Computed values

| crystal | space group | case | method | remark | result |
|---|---|---|---|---|---|
| MnIrCoPb intermetallic | No. 216 | - | PBEsol | - | elastic stiffness coefficient c12 169.6 GPa; elastic stiffness coefficient c44 78.53 GPa; largest local magnetic moment (spin contribution) 3.515 Bohr magnetons; Poisson's ratio (Voigt–Reuss–Hill average) 0.379; longitudinal acoustic velocity (polycrystalline average) 4.196 km s⁻¹; shear sound speed (polycrystalline) 1.852 km s⁻¹ |
| GdAu2Pb intermetallic | No. 225 | - | r2SCAN | - | elastic stiffness coefficient c12 83.53 GPa; elastic stiffness coefficient c44 34.05 GPa; largest local magnetic moment (spin contribution) 7.094 Bohr magnetons; Poisson's ratio (Voigt–Reuss–Hill average) 0.407 |
| VCo2Pt intermetallic | No. 123 | - | PBEsol | - | elastic stiffness coefficient c12 183.7 GPa; elastic stiffness coefficient c13 185.0 GPa; elastic stiffness coefficient c33 397.7 GPa; elastic stiffness coefficient c44 208.2 GPa; largest local magnetic moment (spin contribution) 0.605 Bohr magnetons; Poisson's ratio (Voigt–Reuss–Hill average) 0.244 |
| TaMn2Ga intermetallic | No. 123 | - | PBEsol | - | elastic stiffness coefficient c12 130.2 GPa; elastic stiffness coefficient c13 174.6 GPa; elastic stiffness coefficient c33 270.3 GPa; elastic stiffness coefficient c44 134.2 GPa; largest local magnetic moment (spin contribution) 1.271 Bohr magnetons; MAE per atom (> 0 for easy axis) 0.317 meV per atom |
| FeCo2Ni intermetallic | No. 119 | - | PBEsol | - | elastic stiffness coefficient c12 192.5 GPa; elastic stiffness coefficient c13 191.5 GPa; elastic stiffness coefficient c33 311.6 GPa; elastic stiffness coefficient c44 159.3 GPa; largest local magnetic moment (spin contribution) 2.551 Bohr magnetons; MAE per atom (> 0 for easy axis) 0.035 meV per atom |
| cesium thulium oxide CsTmO2 | No. 166 | in the unit cell of RbTmO2 | PBEsol | - | elastic stiffness coefficient c12 86.11 GPa; elastic stiffness coefficient c13 74.17 GPa; elastic stiffness coefficient c33 206.3 GPa; elastic stiffness coefficient c44 42.04 GPa; largest local magnetic moment (spin contribution) 1.796 Bohr magnetons; Poisson's ratio (Voigt–Reuss–Hill average) 0.310 |
| CoPt2Cu intermetallic | No. 123 | - | BEEF-vdW | - | elastic stiffness coefficient c12 89.21 GPa; elastic stiffness coefficient c13 148.5 GPa; elastic stiffness coefficient c33 232.7 GPa; elastic stiffness coefficient c44 102.0 GPa; largest local magnetic moment (spin contribution) 2.010 Bohr magnetons; Poisson's ratio (Voigt–Reuss–Hill average) 0.307 |
| GdAu2Mg intermetallic | No. 225 | - | PBEsol | - | elastic stiffness coefficient c12 77.10 GPa; elastic stiffness coefficient c44 13.48 GPa; largest local magnetic moment (spin contribution) 7.000 Bohr magnetons; Poisson's ratio (Voigt–Reuss–Hill average) 0.417; longitudinal acoustic velocity (polycrystalline average) 3.098 km s⁻¹; shear sound speed (polycrystalline) 1.171 km s⁻¹ |
| MnCoZn2 | I4/mmm | - | PBEsol | - | elastic stiffness coefficient c12 151.5 GPa; elastic stiffness coefficient c13 120.6 GPa; elastic stiffness coefficient c33 173.3 GPa; elastic stiffness coefficient c44 105.6 GPa; largest local magnetic moment (spin contribution) 3.216 Bohr magnetons; local orbital moment on the most magnetic species 0.015 Bohr magnetons |
| Hf4Ta4TeSe3 | I4mm | - | rVV10 | doubtful | elastic stiffness coefficient c12 26.91 GPa |
| vanadium oxide VO2 | No. 225 | in the unit cell of WO2 | r2SCAN | - | elastic stiffness coefficient c12 4.08 GPa; elastic stiffness coefficient c44 34.08 GPa; largest local magnetic moment (spin contribution) 1.270 Bohr magnetons; Poisson's ratio (Voigt–Reuss–Hill average) 0.274; longitudinal acoustic velocity (polycrystalline average) 7.418 km s⁻¹; shear sound speed (polycrystalline) 4.141 km s⁻¹ |
| ruthenium germanide Ru3Ge | No. 221 | - | r2SCAN | - | elastic stiffness coefficient c12 194.3 GPa; elastic stiffness coefficient c44 16.01 GPa; largest local magnetic moment (spin contribution) 1.147 Bohr magnetons; Poisson's ratio (Voigt–Reuss–Hill average) 0.467; longitudinal acoustic velocity (polycrystalline average) 4.464 km s⁻¹; shear sound speed (polycrystalline) 1.112 km s⁻¹ |
| vanadium rhodium telluride VRhTe | No. 216 | - | r2SCAN | - | elastic stiffness coefficient c12 104.1 GPa; elastic stiffness coefficient c44 30.24 GPa; largest local magnetic moment (spin contribution) 2.144 Bohr magnetons; Poisson's ratio (Voigt–Reuss–Hill average) 0.387; longitudinal acoustic velocity (polycrystalline average) 4.524 km s⁻¹; shear sound speed (polycrystalline) 1.939 km s⁻¹ |
| MnCuGa2 intermetallic | No. 123 | - | PBEsol | - | elastic stiffness coefficient c12 58.08 GPa; elastic stiffness coefficient c13 116.2 GPa; elastic stiffness coefficient c33 171.6 GPa; elastic stiffness coefficient c44 50.17 GPa; largest local magnetic moment (spin contribution) 2.353 Bohr magnetons; MAE per atom (> 0 for easy axis) 0.080 meV per atom |
| TiIrCoAl intermetallic | No. 216 | - | optPBE-vdW | - | elastic stiffness coefficient c12 158.1 GPa; elastic stiffness coefficient c44 115.3 GPa; largest local magnetic moment (spin contribution) 0.958 Bohr magnetons; Poisson's ratio (Voigt–Reuss–Hill average) 0.306; longitudinal acoustic velocity (polycrystalline average) 5.643 km s⁻¹; shear sound speed (polycrystalline) 2.985 km s⁻¹ |
| HfMnRhCo | F-43m | - | r2SCAN | - | elastic stiffness coefficient c12 143.5 GPa; elastic stiffness coefficient c44 94.86 GPa; largest local magnetic moment (spin contribution) 3.848 Bohr magnetons; Poisson's ratio (Voigt–Reuss–Hill average) 0.323; longitudinal acoustic velocity (polycrystalline average) 4.887 km s⁻¹; shear sound speed (polycrystalline) 2.497 km s⁻¹ |